Simulation summary

Formula, Case, Theory, Remark, Result
MgF2(110), "reaction Mg* + F* + SiBr4(g) → MgBr* + SiFBr3(g) at a top Mg atom (originally bonded to 5 F), 1.58 nm² cell", ωB97M-V//r2SCAN+rVV10, not checked against measurements; a state may be metastable, ΔE_rxn for the ligand-uptake step 0.38 eV
α-cristobalite SiO2(101) with 4.9 Q³ silanols/nm², "Zr atom (in Cl2HOZr; bonded to O and 2 Cl, and to 2 O of the surface) of the adsorbed product of the step O-ZrCl3* + H2O → O-ZrCl2(OH)* + HCl (earlier: ZrCl4 binds at O-H and loses Cl as HCl), surface coverage 0.61 nm⁻²", PBEsol ΔSCF on r2SCAN+rVV10 geometries, "its lab check passed, but had no case like this; its calibration, in a metal, may not carry over; the product may have lower forms; less sure for a transition metal in a compound", "Zr 3d5/2 binding energy (referenced to the vacuum level of the adsorbate-free surface, calibrated to one measured line) 187.54 eV"
second intermediate in the aqueous cleavage of the Si-H bond of Si(SiH3)(PH2)(OH)-H (a cluster model of silicon with phosphorus) by OH⁻, "3 further explicit waters, etchant at 1 mol/L, associative path; at this point: with the bond broken and a new group on the center", ωB97M-V/SMD//B3LYP-D4, -, IAO atomic charge at the Si centre 1.22 e; IAO-derived partial atomic charge on the H being displaced -0.53 e
Sc + Hf system (two neutral atoms in free space), "lowest-lying state found, central collision (b = 0), energy in the centre-of-mass frame", scalar-relativistic CCSD(T), "not checked against measurements; lacks spin-orbit coupling, which matters here; less sure, as one determinant describes the pair poorly", distance of closest approach at 1 eV 1.945 Å; distance of closest approach at 3 eV 1.798 Å
capture of a free electron by vapor-phase IrF(CO)2 with dissociation to IrF(CO)⁻ + CO, -, ωB97M-V//ωB97X-D3(BJ), not checked against measurements, minimum energy thermochemically required for the reaction at 0 K -0.69 eV
CH2CHCHC* → CHCHCHC* + H* on the Si-terminated NbSi2(10-12) surface, -, RPBE//rev-vdW-DF2, -, activation barrier relative to the adsorbed reactant 0.76 eV
gaseous SeMe2, -, PBE0-D3(BJ), -, "Se-C internuclear separation (center-ligand) 1.939 Å; intrinsic atomic orbital (IAO) charge of the central Se atom 0.15 e; q_Bader(Se), central atom 0.18 e"
baddeleyite-type hafnium dioxide, "C incorporated on the O sublattice (C_O), at the O site with 3 Hf neighbors (average distance 2.08 Å), spin moment 0 μB in the +6 charge state and 1 μB in the +5 charge state", DFT (r2SCAN), it has rearranged away from the named sites; one charge is never the lowest (negative U); an unsure charge correction; this method missed its lab check, (5+/6+) charge transition level above the VBM 1.93 eV; (5+/6+) charge transition level below the CBM 2.66 eV
SiH2I2 on a Si(100)-(2×1) slab whose dimer atoms each carry one F, "coverage 0.85 × 10¹⁴ cm⁻², molecular state", r2SCAN+rVV10, "not checked against measurements; at best metastable, as a reacted form is lower in r2SCAN+rVV10", "energy of adsorption, negative when adsorption is favorable -0.38 eV"
gas-phase reaction MeCpH → MeCp + H, MeCpH: 1-methylcyclopentadiene, CCSD(T)//PBE0-D3(BJ), -, ΔrH(298 K) 340.1 kJ mol⁻¹
O vacancy paired with La replacing Hf at a head-to-tail 90° domain wall parallel to (011) in the ferroelectric o-phase (Pca21) of HfO2, "a twin that exchanges b and c, by the operation (a,c,b), charge +1, defect at (0, 0, 0) and (0.25, -0.25, -0.25) of the non-polar parent's cell, 3-fold O site, one defect per 74 Å² of wall", r2SCAN on r2SCAN+rVV10 geometries, "not checked against measurements; the periodic cell distorts the wall's potential step; uncorrected for its images' field, which can attract the wall", magnitude of the energy change of the defect from one domain to the other 0.001 eV
one silver atom on free-standing monolayer 1H-MoS2 with a vacancy of one molybdenum and three of its sulfur neighbours (cut from the upper face), -, r2SCAN+rVV10, not checked against measurements; leaving the opening costs more, "through-sheet diffusion barrier from above, starting at the landing site 0.36 eV; penetration barrier from below, relative to the landing site 0.32 eV"
the gas-phase dissociative ionization e⁻ + SnCl2(OMe2) → SnCl2⁺ + Me2O + 2 e⁻, -, ωB97M-V//ωB97X-D3(BJ), not checked against measurements, minimum energy thermochemically required for the reaction at 0 K 10.70 eV
clean amorphous InGaZnO4 surface, "C atom (bonded to 3 H and C; C-C 1.52 Å) of intact adsorbed SiH3(NiPr2), surface coverage 0.86 nm⁻²", r2SCAN on r2SCAN+rVV10 geometries, "one small patch, and a learned potential made the glass; partly dissociated, with a bond stretched by over 18%; at best metastable, as a reacted form is lower; a bond of the surface opens", "C Bader charge (ground state) 0.01 e; Bader charge on C in the core-hole state, including the charge of the hole -1.11 e; ΔN_Bader of the adsorbate (core-hole state minus ground state, overestimates charge transfer) 0.12"
reactant complex of the gas-phase oxidative addition Ru(tmm)(CO)2 + SiH2Cl2 → RuH(SiHCl2)(tmm)(CO)2, singlet; tmm: trimethylenemethane, ωB97X-D3(BJ), -, entropy relative to the separated reactants at 298 K and 1 bar -166.4 J/(mol K); Ru···Cl separation in the additional bonding contact between the reactants 2.52 Å; Mayer bond order (MBO) of the additional Ru–Cl bond linking the reactants 0.36; sum of Hirshfeld atomic charges Σq over the fragment from reactant 1 -0.10 e
a-InGaZnO (In:Ga:Zn = 2:1:2), "In atom (bonded to 5 O; 3.89 Å from the defect) at an O vacancy (charge +2; the missing O was bonded to 1 Ga and 3 Zn; nearest metals Ga at 1.8 Å, Zn at 2.0 Å, Zn at 2.2 Å, Zn at 2.7 Å and In at 3.6 Å)", HSE06 on r2SCAN geometries, "such values missed their lab check, which had only other elements; a learned potential made the glass; the sign means little, as η is near 1", ¹¹⁵In quadrupole coupling C_Q (eQV_zz/h) -260 MHz
"hydroxylated β-Ga2O3(010), with 5.8 terminal OH and 5.8 bridging OH per nm²", "reaction O-GaMe2* + N2O → O-GaMe(OMe)* + N2 (oxidant's insertion; following O-H* + GaMe3 → O-GaMe2* + CH4; the grafted Ga is bonded to one O and one OH of the surface), 1.37 nm² cell", transition-state theory on r2SCAN+rVV10, not checked against measurements, "log rate (base 10, s⁻¹ per free site) with the gas at 1 Torr as the initial state, at 100 °C -20.1; log rate (base 10, s⁻¹ per free site) with the gas at 1 Torr as the initial state, at 200 °C -15.1; log rate (base 10, s⁻¹ per free site) with the gas at 1 Torr as the initial state, at 300 °C -11.9; log rate (base 10, s⁻¹ per free site) with the gas at 1 Torr as the initial state, at 400 °C -9.6; common logarithm of the rate constant in s⁻¹ for the adsorbed reactant to cross the barrier at 100 °C -15.1; common logarithm of the rate constant in s⁻¹ for the adsorbed reactant to cross the barrier at 200 °C -9.1"
the aqueous reaction H2O + [BF2(OH)2]⁻ → HF + [BF(OH)3]⁻, "undissociated molecules at 1 mol/L in pure water, no explicit solvent", DLPNO-CCSD(T)/CBS//B3LYP-D4 plus ωB97M-V/SMD solvation, "ωB97M-V favors borates' fluorination far too much, to judge by measurements; the continuum hydrates HF too weakly", change in Gibbs energy on reaction at 25 °C 53.7 kJ mol⁻¹
Sn(NMe2)4 adsorbed on bare W(110), "coverage 0.88 × 10¹⁴ cm⁻², molecular state", rev-vdW-DF2, "the same calculation in r2SCAN+rVV10 missed its lab check; at best metastable, as a reacted form is lower in r2SCAN+rVV10", "energy of adsorption, negative when adsorption is favorable -3.25 eV"
Si-Si bond oxidation by H2O2 in water (silicon cluster model Si(SiH3)(OH)2-SiH3), "+3 explicit H₂O, c(etchant) = 1 mol/L, stepwise oxidation, alternative to the most favorable path found", r2SCAN-D4/SMD//B3LYP-D4, this method missed its lab check, Δ‡G at 25 °C (greatest increase from the reactants or any preceding local minimum) 58.5 kJ mol⁻¹
a-InGaZnO (In:Ga:Zn = 5:1:6), "O atom (bonded to 4 In; 2.62 Å from the defect) at an O vacancy (charge 0; the missing O was bonded to 4 In; nearest metals In at 1.5 Å, In at 2.1 Å, In at 2.2 Å, In at 2.6 Å and Zn at 3.7 Å)", DFT (r2SCAN), not checked against measurements; a learned potential made the glass; with the core hole its sign may differ, initial-state contribution to the O 1s binding energy shift from the average over O atoms in the defect-free film 0.33 eV; initial-state oxygen 1s core-electron binding energy minus that of the same atom without the defect 0.25 eV
amorphous Al2O3 on SnO(001), O atom (bonded to 4 Al at 1.79 to 2.17 Å; 5.7 Å into the amorphous Al2O3 from the interface) in a stack, HSE06 ΔSCF on HSE06+D3(BJ) geometries, atoms' shifts narrowly missed their lab check; one small model of the interface; includes this model's interface dipole, core-level shift (CLS) of O 1s from its mean binding energy at interior sites of the SnO 1.85 eV
the reaction cyclo[CCCHCHCHCH]* → CCHCHCHCHC* on Ru(10-11), -, optB88-vdW//rev-vdW-DF2, not checked against measurements, "surface reaction energy ΔE, each adsorbate in its own cell -0.43 eV"
pristine anatase TiO2(101), "ligand transfer O* + SO2Cl2 → O-SO2Cl* + Cl*, which hands Cl to a top Ti atom (originally bonded to 5 O), surface unit cell of 1.55 nm²", r2SCAN+rVV10, -, product-state length of the new Cl-Ti bond 2.24 Å; product-state length of the new S-O bond 1.50 Å